DFT results

- adsorbate-free Pt(111), surface Pt atom (bonded to 9 Pt, and to Al of the adsorbate; 0.1 Å above the adsorbate-free surface's top heavy atom; one of 2 alike) beside the adsorbed product of the step AlMe2(OiPr) → AlMe(OiPr)* + Me*, coverage 0.94 × 10¹⁴ cm⁻²: PBEsol ΔSCF on r2SCAN+rVV10 geometries (remark: its lab check passed, but had no case like this; the program warned about the relaxation's electronic state; the product may have lower forms) Pt 4f7/2 BE (vs. EF, one-point calibration to experiment) 71.01 eV, platinum 4f7/2 core-electron binding energy shift (ΔCEBE) from the same level in the substrate -0.05 eV